Computed values

GaN, P$_{N}$, charge +1, spin 1/2, about C1 symmetry / hybrid DFT (HSE06) / combined contribution of all gallium atoms to the net spin magnetisation: 0.06 electrons / combined contribution of all nitrogen atoms to the net spin magnetisation: 0.58 electrons / combined contribution of all phosphorus atoms to the net spin magnetisation: 0.35 electrons
ZnGaInO$_4$ (P2/m), Si$_{Ga}$–V$_{In}$ center, Ga and Zn ordered in rows, charge -1, spin 1/2, on the In site with 6 O at a mean 2.19 Å, about C1 symmetry / r2SCAN on HSE06 geometries / combined contribution of all gallium atoms to the net spin magnetisation: 0.00 electrons / combined contribution of all indium atoms to the net spin magnetisation: -0.01 electrons / combined contribution of all oxygen atoms to the net spin magnetisation: 0.99 electrons / combined contribution of all silicon atoms to the net spin magnetisation: 0.00 electrons / combined contribution of all zinc atoms to the net spin magnetisation: 0.03 electrons
monoclinic Ga$_2$O$_3$, O$_{i}$–O$_{i}$ center, charge +1, spin 1/2, about C1 symmetry / PBEsol on HSE06 geometries (remark: this charge is never the stable one) / combined contribution of all gallium atoms to the net spin magnetisation: 0.00 electrons / combined contribution of all oxygen atoms to the net spin magnetisation: 1.00 electrons